According to HSE03, GeSiN2O in Cm (-0.5% biaxial strain in the (001) plane) has a calculated smallest direct gap of 5.125 eV.